Calculated properties

r2SCAN meta-GGA run on Nb-doped In2O3 (Ia-3, 9.5×10²⁰ cm⁻³, 3.12% of In sites substituted), periodic array of neutral dopants, site beside 6 O, at the undoped r2SCAN lattice, site symmetry 2, no spin-orbit coupling (remark: not checked against measurements; another form is close in energy, and other methods may prefer it) finished: mean energy of the second-lowest Nb d level in the conduction band (above the valence band edge) = 4.37 eV, bottom of the second-lowest Nb d level in the conduction band (above the valence band edge) = 4.27 eV, top of the second-lowest Nb d level in the conduction band (above the valence band edge) = 4.46 eV, filling of the second-lowest Nb d level in the conduction band = 0.0 %, share on Nb of the second-lowest Nb d level in the conduction band = 49 %
LAK on r2SCAN geometries run on tetragonal SnO2 (P42/mnm) doped with 5.7×10²⁰ cm⁻³ Nb (2.08% of the Sn sites), periodic array of neutral dopants, at the undoped r2SCAN lattice, no spin-orbit coupling (remark: not checked against measurements; dopant states pin the Fermi level, so the carrier count is an estimate) finished: mean energy of the second-lowest Nb d level in the conduction band (above the valence band edge) = 2.99 eV, bottom of the second-lowest Nb d level in the conduction band (above the valence band edge) = 2.97 eV, top of the second-lowest Nb d level in the conduction band (above the valence band edge) = 3.01 eV, filling of the second-lowest Nb d level in the conduction band = 3 %, share on Nb of the second-lowest Nb d level in the conduction band = 69 %